- Mg2CdPb in F-43m, no. 216: revPBE average volume per atom 26 A^3/atom
- LaScAl2O6 in Fm-3m, no. 225: DFT-PBEsol average electron effective mass 0.70 m_0
- BiSbSe3 in Cc, no. 9, -2% biaxial strain in the (100) plane: WC energy relative to the unstrained structure 5.556 meV per atom, average in-plane stress (tensile positive) -1.712 GPa
- SnSi2C3 in P3m1, no. 156: r2SCAN+rVV10 average volume per atom 13 A^3/atom
- K2OsCl4Br2 in Imm2, no. 44, at 0.5 GPa: DFT-PBE N(E) within ~0.2 eV of EF 0.584 states/eV per atom, spin polarisation near the Fermi level -99.76 %, maximum site-projected spin moment 1.408 μ_B
- ordered GeS0.5Se0.5, sheet: WC E_vac − E_VBM 4.6 eV
- HfZrNb2O8 in P-4m2, no. 115: DFT (LDA) (remark: doubtful) N(E) within ~0.4 eV of EF 0.510 states/eV per atom
- MnCoPdNi in Pmm2, no. 25, -2% biaxial strain in the (001) plane: WC N(E) within ~0.2 eV of EF 0.811 states/eV per atom, average vF 2.729 10⁵ m/s, spin polarisation near the Fermi level -47.26 %, maximum site-projected spin moment 3.322 μ_B
- NaIO2Cl2 in Cmcm, no. 63: SevenNet-0 (machine-learned potential) frequency of the lowest Γ-point optical mode (negative values denote imaginary frequencies) 45.10 cm⁻¹
- Zr4CdAlC2 in P-6m2, no. 187, -1.5% biaxial strain in the (0001) plane: DFT (LDA) N(E) within ~0.2 eV of EF 0.599 states/eV per atom
- Bi2TiAlO6 in P4/mmm, at 3 GPa: DFT-PBE (V − V0)/V0 -1.597 %
- Ga4ScAlN6 in Cm, no. 8, -3.6% uniaxial strain along [001]: PBEsol0 calculated min. direct gap 4.377 eV